Q³ α-cristobalite SiO2(101) surface (4.9 SiOH nm⁻²), band of the torsion of OH bonded to Si (one mode per cell) at the reacting site before the step Hf-O-H* + AlMe3 → Hf-O-AlMe2* + CH4 (earlier: HfCl4 binds at O-H and loses Cl as HCl, then H2O replaces the grafted group's Cl with OH, releasing HCl (three times)), simulation cell of 1.6 nm²
functional: PBEsol
remark: not checked against measurements; rough, from few k-points
total in-plane IR intensity per cell (both components added): 72 km/mol

beta-Ga2O3 (space group C2/m), Hf on Ga's site next to interstitial O, charge 0, spin 1/2, on the Ga site with 6 O at a mean 2.00 Å, about C1 symmetry
functional: r²SCAN on HSE06 geometries
remark: this charge is never the stable one
total net spin on gallium atoms: -0.02 electrons
total net spin on hafnium atoms: -0.01 electrons
total net spin on oxygen atoms: 1.03 electrons

alpha-Al2O3 (space group No. 167), defect pair of yttrium replacing aluminum and carbon replacing aluminum, charge +2, spin 1/2, about C1 symmetry, nucleus: Al with 6 O at 1.82 to 2.00 Å, 1.82 Å from the atom with the most spin
functional: DD-PBE0 on HSE06 geometries
²⁷Al quadrupolar coupling constant: -4.13 MHz
Voronoi spin population of the atom: -0.009 electrons

hydroxylated monoclinic HfO2(-111), with 2.3 terminal OH and 2.3 bridging OH per nm², surface O atom (bonded to H and 3 Hf; 1.1 Å below the adsorbate-free surface's top heavy atom) beside reacted PCl3 (split into Cl2P (on Hf and O) and Cl (on Hf)), coverage 0.76 per nm²
functional: r²SCAN+rVV10
remark: other products may be lower
length of the O–H bond: 0.97 Å
smallest bond length d(O–Hf): 2.34 Å
length of the longest oxygen–hafnium bond: 2.37 Å

h-BN (space group P63/mmc), C on N's site, net spin 0 μB at charge +1 and 1 μB at charge 0
functional: HSE06
total mass-weighted distortion ΔQ (+1/0): 0.49 amu^½ Å
ΔR_max between charge states +1 and 0: 0.03 Å

Rh(110)/ZrO2(100)/Rh(110) heterostructure in short circuit with ZrO2 in the P42/nmc phase, 8 cation planes, clamped to the polar-phase lattice, pseudocubic indexing, fourfold axis in-plane along the polar phase's long axis, fcc rhodium electrodes lattice-matched to the film, ideally abrupt, monodomain
functional: PBEsol on r²SCAN+rVV10 geometries
remark: not checked against measurements
ΔE vs. the same capacitor with a polar film: 50 meV per formula unit
interface-and-field contribution to the energy relative to the polar capacitor: 0.13 J/m^2

Si dangling bond (backed by two O and one Si) with added S near the interface of SiO2 on Si(110), distance from interface 1 into the amorphous SiO2: 1.4 Å
functional: HSE06
remark: one site in one model; the passivant also bonds to other atoms; this method missed its lab check
isotropic hyperfine coupling constant A_iso of the 29Si nucleus with the most spin density, charge state 0: -173.3 MHz

monoclinic ZrO2 (space group No. 14), defect pair of nitrogen replacing oxygen and magnesium replacing zirconium, charge 0, spin 1/2, on the O site with 3 Zr at a mean 2.09 Å, about C1 symmetry, nucleus: N with 1 O at 1.37 Å, 2 Zr at 2.24 to 2.26 Å and 1 Mg at 2.39 Å, part of the defect and with the most spin
functional: r²SCAN on HSE06 geometries
¹⁴N quadrupole coupling constant e²qQ/h: -6.49 MHz
Voronoi spin population of the atom: 0.693 electrons

the reaction Al(CH3CH(CH2)CH3)(iPr-amd)* → Al(iPr-amd)* + CH3CH(CH2)CH3* on Al-terminated Ni2Al3(10-11), iPr-amd: N,N'-diisopropylacetamidinate
functional: rev-vdW-DF2
remark: a much lower path may exist
breaking Al-C bond distance at the TS: 2.48 Å
ν‡ (magnitude of the imaginary frequency, fixed slab): 105 1/cm
net Bader charge of the adsorbate at the transition state: -0.43 e
change in forward activation energy on including zero-point energy: -0.01 eV

wurtzite GaN, rhenium replacing gallium, q = +2, spin state 2S = 2
functional: r²SCAN + T-matrix
remark: not checked against measurements; the defect's scattering is probably a little low; a charged defect's resonance can depend on the cell's size; leaves out scattering by the defect's spin or reorientation
lowest frequency of resonant phonon scattering, identified from phase shifts, sharp or broad: 2.9 THz

(110) surface of tungsten, initially bare, with 4.7 oxygen atoms added per square nanometer, recoil ejection of WO2 from the surface, kick along the outward normal to the group WO2 as a whole with ligands that it shared with its neighbours, which has 10 W-W and 4 O-W bonds to the surface and whose W lies 1.15 Å below the highest atom, 0.85 nm² cell at 0 K
functional: r²SCAN molecular dynamics
remark: this method missed its lab check on differences between elements' cohesive energies; the threshold for a recoil of one of its atoms alone could be quite different
threshold recoil energy (at which the W leaves as W): 13.7 eV

amorphous In-Ga-Zn-O (In:Ga:Zn = 10:1:1), O atom (neighbours Zn at 1.92 Å (which has 4 O), In at 2.05 Å (5 O), In at 2.15 Å (6 O); 3.11 Å from the defect) at an O vacancy holding two H (charge 0; as two H on metals; the missing O was bonded to 2 Ga and 1 Zn; nearest metals Ga at 1.6 Å, Ga at 2.1 Å, Zn at 2.1 Å, Ga at 3.2 Å and In at 3.5 Å)
functional: r²SCAN ΔSCF
remark: not checked against measurements; a learned potential made the glass; includes a lasting rearrangement of the glass
O 1s XPS binding energy shift vs. the mean over O atoms in the defect-free film: -0.29 eV